| crystal | case | method | remark | initial-state O 1s core-level shift (CLS) from the mean O binding energy in the defect-free film [eV] | initial-state chemical shift of the O 1s XPS binding energy from the same atom's defect-free value [eV] |
|---|---|---|---|---|---|
| amorphous multicomponent oxide with In, Ga and Zn cations in a mole ratio of 1:4:1 | O atom (bonded to 2 Ga and 2 Zn; 3.78 Å from the defect) at interstitial H (charge -1; as a hydroxyl; nearest metals Ga at 2.6 Å, In at 2.7 Å, In at 2.8 Å, In at 2.9 Å and Zn at 2.9 Å) | r²SCAN | not checked against measurements; a learned potential made the glass; metals trap two of the electrons, and in HSE06 such forms are almost never as stable as charge +1; includes a lasting rearrangement of the glass; without the cell's charged background, about 0.2 eV higher per unit of positive charge; with the core hole its sign may differ | 0.20 | -0.43 |